DFT results

orthorhombic VNi (Cmmm), same cell size and shape as VRh | DFT-PBEsol | ⟨d_NN⟩: 2.471 Å | avg. NN distance at the Ni site (13 neighbors): 2.698 Å
trigonal Nb₂C (P3̄m1), -1.2% strain applied along the [0001] axis | rSCAN | volume: 14 Å³/atom
trigonal ZrSn₂S₄Se₂ (P3m1), +3% strain applied along the [112̄0] axis | r2SCAN+D3(BJ) | mean transverse strain ε_trans: -0.766 %
monoclinic ordered ZnS₀.₂₅Se₀.₇₅ (Cm), -1.5% biaxial strain in (001), no Poisson relaxation | DFT-PBEsol (remark: without LO-TO splitting) | highest Γ-point phonon frequency: 318 cm^-1